First-principles data

* AlB7N6As2 (Pm), on the lattice of AlB7N6P2: PBE+D3(BJ) ⟨dNN⟩ 1.607 Å, average distance from the As site to its first coordination shell 2.492 Å
* rhombohedral ordered PbSe0.25Te0.75 (R-3m, #166), (0001) in-plane biaxial strain of +2.4%, no out-of-plane cell relaxation: LDA ⟨dNN⟩ 3.185 Å, shortest Te–neighbor distance in the first coordination shell 3.234 Å, first-shell Te bond distance (max.) 3.241 Å
* monoclinic ordered Sc0.75Al0.25N (Pm, #6), ε = +3% along [100], all other strain components zero: PBE ⟨dNN⟩ 2.039 Å, shortest Sc–neighbor distance in the first coordination shell 2.067 Å, first-shell Sc bond distance (max.) 2.460 Å
* ZrSn2S2Se4 (P3m1), on the lattice of TiSn2S2Se4: rev-vdW-DF2 ⟨dNN⟩ 2.659 Å, ⟨dNN⟩ (Zr site, 6-fold coordination) 2.682 Å